Crystal	Symmetry	Case	Method	Surface energy [J/m^2]
tetragonal Tl2ZnSiS4	I-4	(100) facet	r2SCAN+rVV10	0.4
cubic PaPd6Sn	Fm-3m	(110) facet	r²SCAN	1.4